Compound & Case & Method & Remark & Result \\
\hline
unsupported 8-cation-layer ZrO$_{2}$ (112) slab cleaved from the tetragonal P42/nmc phase & Miller indices referred to a 3.6 × 3.6 × 5.2 Å cell, 3 NH$_{3}$ adsorbed per 37 Å² surface cell on each side & one-shot HSE06 on r2SCAN+rVV10 orbitals and geometries & not checked against measurements; the bare film is only metastable; it may have no barrier to the lower form; only metastable & [E(slab + n NH$_{3}$) − E(bare slab) − n E(NH$_{3}$)]/n -0.853 eV \\
free-standing (011) slab of polar orthorhombic (Pca21) HfO$_{2}$ with 8 cation layers & polarized along c, with F⁻ adsorbates on the positive surface and fluorine substituted for oxygen on the negative, each at a coverage of 2 per 37 Å² & LDA on r2SCAN+rVV10 geometries & not checked against measurements; includes the effect of the field from its faces' net charge; the bare film is only metastable; it may have no barrier to the lower form; only metastable & reaction energy ΔE$_{r}$ of the bare film with HF, releasing H$_{2}$O, per pair of charges placed on the faces (negative if exothermic) -2.702 eV \\
unsupported 6-cation-layer Hf$_{0.5}$Zr$_{0.5}$O$_{2}$ (001) slab cleaved from the tetragonal P42/nmc phase & top and bottom each with 1 replacement(s) of one O by 2 Cl per 26 Å² cell, alternating atomic layers of Hf and Zr, (hkl) in the 3.6 × 3.6 × 5.2 Å setting & r2SCAN+rVV10 & not checked against measurements; the bare film is only metastable; it may have no barrier to the lower form; only metastable & E(products) − E(reactants) per O replaced by 2 Cl when the clean slab reacts with HCl and liberates H$_{2}$O -0.487 eV; IE shift vs. bare film (from bulk E$_{v}$, avg. of both faces) 1.06 eV \\